First-principles data

With RPBE on rescaled rev-vdW-DF2 geometries, we obtain for Al/Ru-terminated RuAl(110) with one Ru atom 2.1 Å below the surface replaced by B (B moves off-site on relaxation) (remark: the same calculation in rev-vdW-DF2 missed its lab check on pure metals) a formation energy of substitutional B at the Ru site relative to BH₃(g) − 3/2 H₂(g) and Ru(s) of 0.25 eV and a solute segregation energy (zero at the corresponding site 4.2 Å deep, negative where this site is more stable) of -1.09 eV. With rev-vdW-DF2, we obtain for CH3CH2C(O)CCHCCHCH adsorbed on Mo(110) a d_min(C–Mo), adsorbate C to surface Mo of 2.14 Å, a d_min(O–Mo), adsorbate O to surface Mo of 2.13 Å, a d_max(C-C) within the adsorbate of 1.54 Å and a d(C–O) in the adsorbate of 1.40 Å. Calculations on trimethylsiloxy-functionalized α-cristobalite SiO₂(101) (2.4 OSiMe3 and 2.4 OH per nm²) with adsorbed H₂O₂ (adsorbed without dissociation, 0.61/nm²) with rev-vdW-DF2//r²SCAN+rVV10 (remark: not checked against measurements; one of several forms of this termination; at best metastable, as a reacted form is lower in r2SCAN+rVV10) yield an adsorption energy (negative if bound) of -0.75 eV. Calculations on a C atom (in C3H5O2; bonded to 3 H and C) of reacted EtCOOH (split into C3H5O2 (on Zr) and H (on O)) on hydroxylated monoclinic ZrO₂ (1̄11) facet with 4.5 μ-OH groups per nm² (adsorbate coverage of 0.75 per nm²) with HSE06 ΔSCF on r²SCAN+rVV10 geometries (remark: not checked against measurements; other products may be lower) yield a core-level C 1s binding-energy shift (relative to C bonded to 3 H and C in gaseous EtCOOH) of -1.37 eV. With r2SCAN, we obtain for an O atom (bonded to 3 In and 1 Zn at 2.07 to 2.45 Å) in low-density amorphous InGaZnO₄ (4.75 g/cm³) (sample 8, generated by quenching, no defect introduced) (remark: such values missed their lab check; a learned potential made the glass) a ¹⁷O QCC (C_Q) of 2.63 MHz and an asymmetry parameter η of the electric field gradient tensor of 0.51. Calculations on the gas-phase reaction ZnH(SH) → Zn + H2S with r²SCAN-D4//PBE0-D3(BJ) (remark: not checked against measurements) yield a Δ‡H at 298 K (one step) of 253.6 kJ mol⁻¹. Calculations on the reaction P-O + HF → P-F + H-O of one molecule with one P-O bond in phosphosilicate glass with one P to eight Si (modelled as Si32P4O74) (at one 1.55 Å bond picked as typical, with the attacked P bonded to 4 O, and the leaving O to 1 P and 1 Si at an angle of 147° to the bond, with the molecule beside it, before it reacts) with r²SCAN+rVV10 (remark: the glass is a bond-switching model) yield a P(attacked)–O(leaving) distance of 1.54 Å, a distance between the attacked P and the F of the molecule of 3.06 Å, an internuclear distance r from the transferred H to the F of the attacking molecule of 1.03 Å and a distance d(O–H) between the leaving and transferred atoms of 3.59 Å. With ωB97M-V//ωB97X-D3(BJ), we obtain for gaseous AlF3 (name: aluminium trifluoride) (remark: unsure, as CCSD(T) disagrees) an adiabatic ionization energy (AIE) of 14.16 eV. With LDA on r²SCAN+rVV10 geometries, we obtain for a Hf₀.₅Zr₀.₅O₂(001) thin-film capacitor (monoclinic P21/c phase, Mo(110) electrodes, short-circuited) (8 cation planes thick, ordered alloy, clamped to the polar phase's lattice, twofold axis a along the polar phase's long axis, bcc Mo strained to fit the film, abrupt single-domain model) (remark: not checked against measurements) an E(capacitor) − E(same capacitor, polar film) of -11 meV per formula unit and a part of the energy relative to the polar capacitor that comes from the two interfaces and the field of 0.29 J/m². Calculations on a Zn vacancy defect complexed with Mg incorporated on the Zn sublattice in wurtzite zinc oxide (charge +1, spin 3/2, about Cs symmetry, nucleus: Zn with 4 O at 1.94 to 2.01 Å, 2.01 Å from the atom with the most spin, mean of 2 alike) with r²SCAN on HSE06 geometries yield a C_Q(⁶⁷Zn) of 12.5 MHz and a spin density integrated over the atom's Voronoi cell of 0.018 electrons. Calculations on the gas-phase dissociation ZnEt(OMe) → ZnEt + OCH3 with ωB97M-V//ωB97X-D3(BJ) (remark: not checked against measurements) yield a BDE at 0 K of 3.61 eV. With optB88-vdW//r²SCAN+rVV10, we obtain for the reaction [C2H5O]* + Mo(PhEt)2 → [C2H5O]Mo(PhEt)* + PhEt (Mo(PhEt)2 = bis(ethylbenzene)molybdenum) at a full inhibitor layer of ethanol (bound by EtOH + OH* → C2H5O* + H2O; 5.4 per nm²) on amorphous Al₂O₃ film surface with an areal OH density of 7.2/nm² (1.11 nm² of surface per supercell) (remark: not checked against measurements; an unconfirmed saddle; one patch of a glass that a learned potential made; the slab has a lower form) a saddle-point energy relative to the isolated reactants of 1.76 eV. With LDA, we obtain for HfO₂:Ca (3.12 cat%) in the monoclinic P21/c phase with compensating V_O on 1.56% of sites (coherent with the (111) plane of the polar phase at 0% biaxial strain, in its own most stable orientation, one SQS supercell (Hf₃₁CaO₆₃)) (remark: not checked against measurements; the monoclinic phase is strongly distorted) a tr(ε^S)/3 (static, relative) of 23.5, an out-of-plane static dielectric constant at constant strain, long axis about 55° and twofold axis about 55° off the film normal, the normal lying in its acute angle of 20.0, a mean optical dielectric constant of 4.90, a lowest principal static κ at fixed strain of 15.5, a median principal value of the static relative permittivity tensor, constant strain of 21.4 and a largest principal static dielectric constant at fixed strain of 33.7. Calculations on the water-solvated [Mn(C₆H₄O₂)(H₂O)₄] complex (octahedral, sextet, ligand bound by 2 phenolic O; ligand, in any protonation state: catecholate) with ωB97M-V/SMD//B3LYP-D4 with no outer waters yield a Mn partial atomic charge (IAO) of 1.42 e, an intrinsic atomic orbital charge on the catecholate ligand of -1.70 e, a mean IAO fragment charge per aquo ligand of 0.07 e, an intrinsic atomic orbital (IAO) charge of the most positive hydrogen of 0.429 e and an integrated spin density on Mn of 4.78. With transition-state theory on optB88-vdW//r²SCAN+rVV10, we obtain for an inhibitor layer of pyridine (bound by pyridine → pyridine*) on amorphous Ta2O5 with 4.7 OH per nm² (1.27 nm² cell, 0.8 molecules per nm²) (remark: r2SCAN+rVV10 missed its lab check on layers' densities and losses; one patch of a glass that a learned potential made; the slab has a lower form) a base-10 logarithm of the rate constant for desorption of the intact molecule in s⁻¹ at 150 °C of -0.5, a base-10 logarithm of the rate constant for desorption of the intact molecule in s⁻¹ at 250 °C of 2.9, a base-10 logarithm of the rate constant for desorption of the intact molecule in s⁻¹ at 350 °C of 5.1 and a base-10 logarithm of the rate constant for desorption of the intact molecule in s⁻¹ at 450 °C of 6.7. With r²SCAN with a full core hole, we obtain for an O atom (neighbours Ga at 1.84 Å (which has 4 O), Ga at 1.92 Å (4 O), Zn at 2.03 Å (4 O); 2.14 Å from the defect) at an O vacancy (charge 0; the missing O was bonded to 1 In, 2 Ga and 1 Zn; nearest metals Ga at 1.6 Å, In at 1.7 Å, Ga at 2.1 Å, Zn at 2.5 Å and Zn at 3.6 Å) in a-In–Ga–Zn–O with cation ratio In:Ga:Zn = 1:2:1 (remark: such values missed their lab check; a learned potential made the glass) an O K-edge absorption onset shift relative to the same atom without the defect of -0.23 eV and a ΔE_centroid (O K-edge XAS, relative to the same atom without the defect) of -0.24 eV. With r²SCAN with semicore states, we obtain for an O atom (bonded to 2 In and 2 Zn at 2.02 to 2.17 Å) in amorphous InZnO_x (In/Zn = 1/1) (sample 1, generated by quenching, no defect introduced) (remark: such values missed their lab check; a learned potential made the glass) a ¹⁷O QCC (C_Q) of -2.60 MHz. Calculations on CCN* on Si-terminated PtSi(011) (setting with b < a < c) with optB88-vdW//rev-vdW-DF2 (remark: the same calculation in rev-vdW-DF2 missed its lab check) yield an energy of formation from CH₄(g), NH₃(g) and H₂(g) of 4.55 eV. With rev-vdW-DF2, we obtain for CHCHCHCHCHCHCHC adspecies on the Al termination of CuAl₂(001) (theta phase) (remark: this method missed its lab check) a formation energy relative to CH₄(g) and H₂(g) of 8.44 eV. With rev-vdW-DF2, we obtain for solid Hf2(C6H15NSi)2(NMe2)4 (C6H15NSi has SMILES CC(C)(C)[Si](C)(C)[N-2]) (molecular solid crystallizing in P21/c, primitive cell containing 2 formula units) a density of 1.710 g/cc and a length of the unique-axis lattice vector of 13.465 Å. With r2SCAN, we obtain for Cl solute at the Σ9(114)[11̄0] STGB in fcc Ir (Γ = 1/1.25 atoms/nm²) (remark: not checked against measurements; the parted cell's thin grains changed as it relaxed) a FS segregation energy with the solute staying at the site exposed by cleavage, substitutional site in bulk Ir as zero (negative = bound) of -4.95 eV. Calculations on a Zn atom (bonded to 4 O; 3.06 Å from the defect) at interstitial H (charge +1; as a hydroxyl; nearest metals Zn at 2.4 Å, Ga at 2.4 Å, In at 2.7 Å, Zn at 3.1 Å and In at 3.1 Å) in amorphous In-Ga-Zn oxide (In:Ga:Zn = 1:3:2) with HSE06 on r²SCAN geometries (remark: such values missed their lab check; a learned potential made the glass) yield a C_Q(⁶⁷Zn) of -13.7 MHz. With transition-state theory on optB88-vdW//r²SCAN+rVV10, we obtain for the reaction [C5H4N]* + MoF6 → F* + [C5H4N]MoF5* at a full inhibitor layer of pyridine (bound by pyridine → C5H4N* + ½ H2; 4.5 per nm²) on clean TiN(100) (1.78 nm² slab cell, gas phase at 10 Pa) (remark: not checked against measurements; each molecule is taken to wait as the bound ion; from a constrained structure, not a true saddle; its electronic state is in doubt; the adsorbed precursor is ionized, so this holds only at about one per cell; the top may be a constrained point on the way into the layer; with estimated vibrations) a log10 of the rate constant from the adsorbed state in s⁻¹ at 400 °C of -7.5. With r²SCAN with half a core hole, we obtain for an O atom (neighbours Zn at 1.97 Å (which has 4 O), In at 2.14 Å (6 O), In at 2.31 Å (6 O), In at 2.51 Å (6 O)) in a-In–Ga–Zn–O with cation ratio In:Ga:Zn = 3:1:1 (no defects, quench #1, broadening = 1 eV, energy calibrated to expt. ZnO peak) (remark: such values missed their lab check; a learned potential made the glass) an O K-edge XANES onset energy at σ = 0.25 Mb of 530.82 eV, an O K-edge XAS intensity-weighted average energy (IWAE, 528–548 eV) of 538.19 eV, an oxygen K-edge absorption peak energy (1st of 3 peaks) of 533.5 eV, an O K-edge XAS peak position (peak 2 of 3) of 538.9 eV and a position of the 3rd of 3 oxygen K-edge X-ray absorption peaks of 544.6 eV. With PBEsol on rescaled r²SCAN geometries, we obtain for a free-standing 1.97 nm diameter [111] nanowire of niobium (Nb) [Im3̄m] (48 atoms per unit cell) a Fermi-level DOS per atom of 1.18 states/(eV atom). With HSE06 ΔSCF on r²SCAN geometries, we obtain for a F vacancy defect complexed with O incorporated on the F sublattice in calcium fluoride (CaF₂) [Fm3̄m] (charge 0, atom: F with 4 Ca at 2.31 to 2.51 Å, 2.5 Å from the defect) (remark: such values missed their lab check, which had only other elements) a F 1s BE shift vs. pristine crystal of 0.29 eV. With DD-PBE0 + transition-state theory with r²SCAN prefactors, we obtain for V_O defect in amorphous In-Zn oxide, In/Zn = 1/2 (S3 (156-atom structural model)) (remark: a learned potential made the glass; not checked against measurements) a log10 of the defect diffusion coefficient in cm²/s for charge state +2 at 100 °C of -19.7, a log10 of the defect diffusion coefficient in cm²/s for charge state +2 at 200 °C of -15.9, a log10 of the defect diffusion coefficient in cm²/s for charge state +2 at 300 °C of -13.4 and a log10 of the defect diffusion coefficient in cm²/s for charge state +2 at 400 °C of -11.7. Calculations on the gas-phase electron-impact dissociative ionization e + GeH₂(CO) → GeH(CO)⁺ + H + 2e with CCSD(T)//ωB97X-D3(BJ) (remark: not checked against measurements) yield a thermodynamic threshold energy at 0 K of 10.43 eV. Calculations on CH₃NC bound to the (001) face of β-Mo₂N terminated by both molybdenum and nitrogen with optB88-vdW//rev-vdW-DF2 (remark: the same calculation in rev-vdW-DF2 missed its lab check) yield an energy of formation from CH₄(g), NH₃(g) and H₂(g) of 1.52 eV. Calculations on layered hexagonal (held flat) Al0.67Sc0.33N with Ga on 50% of the cation sites (stress-free, one quasi-random Ga24Sc16Al8N48 cell) with r²SCAN+rVV10 yield a cell volume per cation of 23.01 Å3 and a lattice parameter ratio c/a of 1.300. Calculations on H₂O₂ adsorbed on amorphous Si₃N₄ with 4.3 NH₂ and 4.3 NH per nm² (adsorbed without dissociation, 0.86/nm²) with r²SCAN+rVV10 (remark: not checked against measurements; one small patch, and a learned potential made the glass; the surface is metastable, as it has a lower form) yield an adsorption energy (negative if bound) of -1.04 eV. Calculations on the reaction SiCl2(g) + H* → SiHCl2* (insertion in a surface bond) at a surface Si atom on hydrogen-covered silicon (001)-2×1 surface with its in-plane lattice parameter changed by −1.5% (slab model with a 2.29 nm² lateral cell) with transition-state theory on HSE06-D3(BJ)//r²SCAN+rVV10 (remark: not checked against measurements) yield a log10(k/s⁻¹) from the adsorbed state at 800 °C of 9.2 and a log10(k/s⁻¹) from the adsorbed state at 1000 °C of 9.7.